Simulation summary

Cu3 Mn2 O6 Sb1 in C2/m by r2SCAN+U => shear modulus 37 GPa, Young's modulus 102 GPa
Mn2Cu in I4/mmm by r²SCAN => shear modulus 61.5 GPa, Young's modulus 155 GPa
Fe1 H6 Mg2 in Fm-3m by r²SCAN => shear modulus 67 GPa, Young's modulus 159 GPa
F3 Ir2 K3 O6 in R-3c by r²SCAN => shear modulus 16 GPa, Young's modulus 42 GPa
CuBS2 in I-42d by r²SCAN => shear modulus 69 GPa, Young's modulus 175 GPa
Co1 La1 Si2 in R-3m by r²SCAN => shear modulus 63 GPa, Young's modulus 161 GPa
Li8 Mn3 O15 Si4 in Cm by r2SCAN+U => shear modulus 42 GPa, Young's modulus 107 GPa
Al1 B4 Co1 Cr4 in Pmm2 by r²SCAN => shear modulus 194 GPa, Young's modulus 462 GPa
galena (PbS) in Fm-3m by r2SCAN+rVV10 => shear modulus 33 GPa, Young's modulus 84 GPa [experiment: shear modulus 32.6 GPa (galena), Young's modulus 70.2 GPa (300 K, from measured sound speeds, ultrasonic pulse-echo)]
Mn8Co16Si7B in Fm-3m by r²SCAN => shear modulus 124 GPa, Young's modulus 317 GPa
Fe2 O3 in C2/m by r2SCAN+U => shear modulus 59 GPa, Young's modulus 156 GPa [experiment: Fe2 O3 (hematite, R-3c): Young's modulus 200 GPa (approximate); Fe2 O3 (trigonal, R-3c): shear modulus 93 GPa (293 K, polycrystal average from single-crystal data)]
Ca1 O5 Sr4 in I4/m by r²SCAN => shear modulus 63 GPa, Young's modulus 155 GPa
Pb1 Se3 Sn1 in Pnma by r2SCAN+rVV10 => shear modulus 11 GPa, Young's modulus 30 GPa
Au1 Ba1 Se3 Y1 in P2_1/m by r2SCAN+rVV10 => shear modulus 24 GPa, Young's modulus 62 GPa
F2 Li3 Mn1 O2 in Cc by r2SCAN+U => shear modulus 67 GPa, Young's modulus 163 GPa
Mg18 O40 Pb11 in C2/m by r²SCAN => shear modulus 49 GPa, Young's modulus 130 GPa
Hg4 Mg1 Se5 in I-4m2 by r2SCAN+rVV10 => shear modulus 13 GPa, Young's modulus 36 GPa
Bi1 Ge1 Te3 in R-3 by r2SCAN+rVV10 => shear modulus 14 GPa, Young's modulus 35 GPa
Ca4P2O in I4/mmm by r²SCAN => shear modulus 49 GPa, Young's modulus 117 GPa
Cd1 I2 O2 Sr2 in P2_1/c by r2SCAN+rVV10 => shear modulus 20 GPa, Young's modulus 53 GPa
Fe1 Ni1 O6 Y2 in P2_1/c by r2SCAN+U => shear modulus 74 GPa, Young's modulus 196 GPa
Bi1 Cd2 Ge1 Na1 Sr1 in P2_1/m by r²SCAN => shear modulus 19 GPa, Young's modulus 48 GPa
S4 Sn2 Zr1 in C2/m by r2SCAN+rVV10 => shear modulus 25 GPa, Young's modulus 64 GPa
C1 Mn4 Rh4 in I4/mmm by r²SCAN => shear modulus 83 GPa, Young's modulus 215 GPa